Computed values

We ran r²SCAN on lithium at the titanium position (Li_Ti) in TiN in Fm-3m and found that its QTAIM atomic charge q(Li) is 0.88 e, its atomic magnetic moment of lithium is 0.0 Bohr magnetons, its V_rel is -2.1 Å3 and its d_min(Li-N) is 2.15 Å.
When the gas-phase dissociative electron attachment e⁻ + SH(NEtMe) → SH + NEtMe⁻ is calculated with r²SCAN-D4//ωB97X-D3(BJ) (remark: not checked against measurements), the E_th (thermochemical, 0 K) is 1.74 eV.
When an ordered monolayer of the carboxylic acid C11H5F17O2 (R-COOH → RCOO* + H*, R = 1H,1H,2H,2H-perfluorodecyl, H* on a surface anion) on pristine (0001) face of the α polymorph of Al2O3 (2.56 molecules per nm², 1 per cell) is calculated with optB88-vdW on rev-vdW-DF2 geometries (remark: this kind of calculation missed its lab check; such changes were mostly too negative), the work function shift ΔΦ on coating (vacuum-level step, excluding band bending) is 0.38 eV.
When an O atom (bonded to 2 In and 2 Zn at 1.89 to 2.19 Å) in amorphous In-Ga-Zn oxide (In:Ga:Zn = 2:1:1) (defect-free, quenched sample 4) is calculated with r²SCAN (remark: such values missed their lab check; a learned potential made the glass), the ¹⁷O quadrupole coupling C_Q (eQV_zz/h) is 1.58 MHz and the quadrupolar asymmetry is 0.42.
We ran optB88-vdW//rev-vdW-DF2 on H2* → 2 H* on Zn-precovered Ir(111) (15.5 Zn/nm²) (1.03 nm² cell) (remark: the same calculation in rev-vdW-DF2 missed its lab check on clean surfaces' barriers; only an estimate, as no saddle converged) and found that its activation barrier relative to the adsorbed reactant is 1.53 eV, its reverse reaction barrier with respect to separately adsorbed products is 0.61 eV and its E_a,app (from the gas-phase reactant) is 1.49 eV.
We ran optB88-vdW//rev-vdW-DF2 on the Ni(111)-mediated conversion of the SiOC(CH3)(CHC(CH3)(O)) adsorbate to acetylacetonate and Si adspecies (acac: acetylacetonate) (remark: the same calculation in rev-vdW-DF2 missed its lab check) and found that its activation barrier relative to the adsorbed reactant is 0.65 eV.
We ran r²SCAN on interstitial Cu at the Σ7 (321)[-111] symmetric tilt grain boundary in diamond-cubic Si (most stable site, charge 0, one solute atom per 1.66 nm²) and found that its nearest Si neighbor distance of the Cu solute is 2.32 Å, its Bader partial charge of the Cu impurity atom is -0.01 e, its on-site moment of the Cu solute by Hirshfeld population analysis is 0.13 Bohr magnetons and its V_Voronoi of the Cu solute is 20.4 Å3.
We ran DD-PBE0 on nitrogen substituting for oxygen in amorphous indium zinc oxide with In:Zn = 1:2 (at an O site originally bonded to Zn at 1.93 Å, Zn at 2.07 Å, Zn at 2.07 Å, Zn at 2.15 Å, Zn at 2.16 Å) (remark: a learned potential made the glass; not checked against measurements, and a related check on crystals missed; one site in one model) and found that its transition level ε(−/+) measured down from the CBM is 0.99 eV and its transition level ε(−/+) measured from the VBM is 1.70 eV.
We ran PBE0-D3(BJ)//ωB97X-D3(BJ) on the reaction of AlH(CH3)2 with N2H4 to form Al(NH2NH)(CH3)2 and H2 in the gas phase (remark: the same calculation in ωB97M-V missed its lab check on activation energies) and found that its Δ‡H at 298 K (singlet PES, referenced to separated reactants) is -11.0 kJ mol⁻¹.
When Pt on Si's site in β-Si3N4 in P63/m (charge -4, Pt relaxed off the site, no free-carrier scattering, averaged over directions) is calculated with PBEsol (partly with r²SCAN force constants) + T-matrix and Boltzmann transport (remark: the same calculation in r2SCAN missed its lab check on dopants that give free carriers; the defect's scattering is probably a little low; this method makes the pure crystal's conductivity far too high; a defect's relative effect may be much too large), the concentration of defects at which the phonon thermal conductivity at 300 K falls by 10% is 1.5e+18 per cm³ and the concentration of defects at which the phonon thermal conductivity at 300 K falls by 50% is 2e+19 per cm³.
When a C atom (in a molecule with no bond to the surface; bonded to 2 H and 2 C) of intact adsorbed (2,4-dimethylpentadienyl)(ethylcyclopentadienyl)ruthenium on α-cristobalite SiO2(101) surface with 4.9 single silanol groups per nm² (coverage 0.61 per nm²) is calculated with HSE06 ΔSCF on r²SCAN+rVV10 geometries (remark: its lab check passed, but had no case like this), the C 1s core-electron binding energy (CEBE) from the adsorbate-free substrate's vacuum level on a scale anchored to one measured line is 290.57 eV.
When an O atom (bonded to 2 Ga and 1 Zn; 3.17 Å from the defect) at an O vacancy holding one H (charge +1; as H on metal; the missing O was bonded to 1 In, 1 Ga and 1 Zn; nearest metals Zn at 1.7 Å, Ga at 2.0 Å, In at 2.6 Å, Ga at 3.1 Å and Ga at 3.2 Å) in amorphous In-Ga-Zn oxide (In:Ga:Zn = 1:3:2) is calculated with r²SCAN (remark: such values missed their lab check; a learned potential made the glass), the ¹⁷O quadrupole coupling C_Q (eQV_zz/h) is 4.71 MHz and the quadrupolar asymmetry is 0.64.
When ilmenite CaZrO3 (stress-free) is calculated with HSE06 on r²SCAN+rVV10 geometries (remark: not checked against measurements; the ilmenite-type cell's phonons weren't tested), the total energy with respect to the perovskite phase is 37.6 meV per formula unit.
We ran optB88-vdW//rev-vdW-DF2 on Hf(NH2)Cl* → Hf(NH)Cl* + H* on Hf/N-terminated HfN(100) (remark: this method puts whole depositions too far uphill; the program warned about an electronic state) and found that its reaction energy E_rxn, non-interacting separate adsorbates is -0.44 eV.
When H2O adsorbed on AlN(0001), with NH2 on three in four of the top Al atoms and NH3 on the rest (coverage 1.00 per nm², intact) is calculated with r²SCAN+rVV10 (remark: the slab has an unscreened polarization field), the E_def(surface) is 0.06 eV, the adsorbate deformation energy is 0.01 eV, the interaction energy of the deformed adsorbate and surface is -0.43 eV, the nonlocal vdW term of the adsorption energy is -0.08 eV, the ΔE_ZPE on adsorption is 0.07 eV and the highest normal-mode wavenumber of the adsorbate in the harmonic approximation is 3861 cm^-1.
We ran HSE on Al on Ga's site next to a vacancy of Ga in InGaZnO4 in P2/m (Ga and Zn ordered in rows, charge -2, spin 1/2, about Cs symmetry, nucleus: O with 1 Al at 1.83 Å and 2 Zn at 2.08 Å, with the most spin) and found that its isotropic hyperfine interaction with the oxygen-17 nucleus is -58.0 MHz, its oxygen-17 anisotropic hyperfine constant b, defined by A∥ = a + 2b is -119 MHz, its ¹⁷O quadrupole coupling constant is -11.8 MHz, its η_EFG is 0.07, its integrated spin magnetization in the atom's Voronoi volume is 0.784 electrons and its s contribution to the site's PAW-sphere spin magnetisation is 0.013 electrons.
We ran r²SCAN+rVV10 on rescaled rev-vdW-DF2 geometries on the Al3Ti(110) slab with one W atom substituted at the Ti site 1.3 Å below its Al-terminated surface (remark: the same calculation in rev-vdW-DF2 missed its lab check on pure metals) and found that its W-for-Ti substitution energy vs. solid tungsten and titanium is 0.60 eV and its segregation energy ΔE_seg referenced to a like site 4.0 Å beneath the surface (negative values favour this site) is -0.08 eV.
When the reaction PO2(OH)(g) + e⁻ → PO2⁻(g) + OH(g) is calculated with r²SCAN-D4//ωB97X-D3(BJ) (remark: not checked against measurements), the E_th (thermochemical, 0 K) is 1.23 eV.
We ran ωB97M(2)//PBE0-D3(BJ) on the gas-phase reaction Li(acnac) → Li + acnac (acnac: 4-methylamino-3-penten-2-onato) (remark: not checked against measurements) and found that its bond dissociation enthalpy (BDE) at 298 K is 432.5 kJ mol⁻¹.
We ran GGA-PBEsol on Mg at the coincidence interface of Mo(110) with Ti-terminated TiN(111) (one solute atom per 0.98 nm², matched at 14:13 surface cells, rotated by 0.8°, TiN strained by 0.2% and -2.7%) (remark: the same calculation in r2SCAN missed its lab check; an idealized interface, with no sites tried inside the TiN) and found that its Rice-Wang ΔW_sep per solute, solute retained on the cleaved Mo surface (< 0 embrittling) is -1.25 eV.
When a free pair of neutral aluminum and indium atoms (lowest electronic state found, the interaction energy over the bare nuclei's repulsion) is calculated with scalar-relativistic r²SCAN (remark: not checked against measurements), the screening function at r = 1.1 Å is 0.00818, the screening function at r = 1.2 Å is 0.00585, the screening function at r = 1.3 Å is 0.00424, the screening function at r = 1.4 Å is 0.00309, the screening function at r = 1.5 Å is 0.00224 and the screening function at r = 1.6 Å is 0.00159.
We ran LDA on perovskite SrHfO3 with 1 Nb for Hf and 1 N for O in 8 formula units (lowest arrangement found, stress-free, space group P1, pseudocubic axes a ≤ b ≤ c) (remark: not checked against measurements; the cell is polar, so this may be a frozen ferroelectric's response; includes local shifts around the defects) and found that its ionic polarisation using formal charges is 4.0 μC/cm².
When nickel diffusion via vacancies in Mo in Im-3m (on Mo's site, paired with a vacancy of Mo) is calculated with PBEsol on r²SCAN geometries (remark: not checked against measurements), the migration barrier in all three dimensions is 1.07 eV, the highest saddle-point energy for solute jumps, relative to the most stable solute–vacancy pair is 0.63 eV and the E_b(solute–vacancy), with E_b > 0 for attraction is 0.24 eV.
When wurtzite ZnO alloyed with Mg at 66.7% of the cation sites (stress-free, one quasi-random Mg32Zn16O48 cell, single domain) is calculated with r²SCAN+rVV10 (remark: not checked against measurements), the elastic constant C11 is 206 GPa, the elastic constant C12 is 115 GPa, the elastic constant C13 is 104 GPa, the elastic constant C33 is 164 GPa and the elastic constant C44 is 51 GPa.
When HCOOH adsorbed on the Rh(211) surface is calculated with detailed balance with unit sticking on rev-vdW-DF2 (remark: this method missed its lab check on binding energies), the log10 of the desorption rate constant in s⁻¹ at 200 °C is 6.0, the log10 of the desorption rate constant in s⁻¹ at 300 °C is 7.8 and the log10 of the desorption rate constant in s⁻¹ at 400 °C is 8.9.
We ran transition-state theory on r²SCAN+rVV10 on one HCl molecule in amorphous carbon-doped silicon oxide (SiCOH) with a methyl/Si molar ratio of two thirds (represented by Si27C18O45H54) (at one cell's bottleneck, centred 1.82 Å from the nearest atom of the undisturbed glass, closest contact H to H 2.24 Å) (remark: not checked against measurements; the glass is a bond-switching model; a lower path may be missing; uncertain by an order of magnitude or more; a real film may be far more permeable) and found that its log10(P in mol/m/s/Pa) for the given cell, dilute-gas regime, 200 °C is -15.3 and its log10(P in mol/m/s/Pa) for the given cell, dilute-gas regime, 400 °C is -15.0.
When dissociative electron ionisation of an isolated InBr3(C2H4) molecule giving neutral InBr2(C2H4), Br⁺ and 2 outgoing electrons is calculated with B2GP-PLYP-D3(BJ)//ωB97X-D3(BJ) (remark: not checked against measurements), the E_th (thermochemical, 0 K) is 14.97 eV.
When the reaction Ru(acac)2(CO)2* → Ru(CH3C(O)CHC(CH2)O)(acac)(CO)2* + H* on Ru(0001) precovered with 7.5 H per nm² (1.59 nm² cell, acac: acetylacetonate) is calculated with harmonic transition-state theory on optB88-vdW//rev-vdW-DF2 (remark: the same calculation in rev-vdW-DF2 missed its lab check on clean surfaces' barriers; may be too fast, as any rise to the separated fragments isn't counted), the log10(k_1/s⁻¹), forward step, T = 200 °C is 12.0, the log10(k_1/s⁻¹), forward step, T = 300 °C is 12.3 and the log10(k_1/s⁻¹), forward step, T = 400 °C is 12.4.
We ran RPBE on an isolated Pt adatom at the B-type step (triangular microfacet) on Cu(111) (remark: the same calculation in r2SCAN+rVV10 missed its lab check on barriers; the adatom is metastable, as it's lower once it enters or rearranges the surface) and found that its diffusion barrier for hops on the terrace above the step is 0.035 eV, its E_a for hopping along the step foot is 0.481 eV, its barrier for adatom descent by rolling over the step edge, from the upper-edge site is 0.804 eV, its Ehrlich-Schwoebel (ES) barrier, hopping mechanism, as descent saddle minus terrace saddle is 0.640 eV, its E_a for step descent by exchange (initial state at the upper step edge) is 0.031 eV and its ESB for descent by exchange (descent transition state relative to terrace transition state) is -0.133 eV.
We ran r²SCAN on P substituting for Si at the coincidence interface of tetragonal WSi2(110) with Ti-terminated TiN(111) (substituting on the most compressed Si site, one solute atom per 0.71 nm², matched at 4:9 surface cells, rotated by 0.2°, TiN strained by 1.2% and 0.4%) (remark: not checked against measurements; an idealized interface, with no sites tried inside the TiN) and found that its impurity segregation energy with respect to a substitutional lattice site in bulk WSi2 (negative if bound) is -0.74 eV.
When a C atom (bonded to H and 2 C; one of 3 alike) of gaseous tris(acetylacetonato)rhodium (Rh(acac)3) (isolated molecule) is calculated with r²SCAN+rVV10, the internuclear distance of the carbon-hydrogen bond is 1.08 Å and the interatomic distance between bonded C atoms is 1.40 Å.
We ran rev-vdW-DF2 on SiBrI* → SiI* + Br* on the Si-terminated C54-TiSi2(111) surface (remark: not checked against measurements) and found that its reaction energy E_rxn, non-interacting separate adsorbates is -0.03 eV.